Computed values

Within r2SCAN, Lu2Mn3O6 (P-1, No. 2) is found to have a bulk modulus of 123 GPa.
Within HSE06, PbLa6O4(PO4)4 (P-1, No. 2) is found to have a volume of 14.2 Å³/atom.
TiNbB2 (Cmcm) was studied in r2SCAN, where its formation energy equals -0.86 eV/atom.
B4As3P (Pmc21, No. 26) was studied in the study of doping limits (r2SCAN, against HSE06's band edges), where its n-type doping limit below the conduction-band bottom equals -0.09 eV and its p-type doping limit above the valence-band top equals -1.05 eV.
Within HSE06, Sn3GeO8 (Immm) is found to have a calculated least direct gap of 2.84 eV and a calculated band gap with spin-orbit coupling of 2.84 eV.
MnFe4Hg (Cmcm, No. 63) was studied in r2SCAN, where its largest atomic moment equals 3.83 μB, its magnetisation equals 1.43 T, its size of the spin polarisation at Fermi level equals 47 % and its lead of parallel spins over the best other order equals -40 meV per magnetic atom.
Hf5Au2B8 (P-3m1, No. 164) was studied in PBEsol, where its bulk modulus equals 216 GPa.
Within r2SCAN, Na4Ga3Ge3O12(OH) (R3c, No. 161) is found to have a shear modulus of 19 GPa and a Young's modulus of 52 GPa.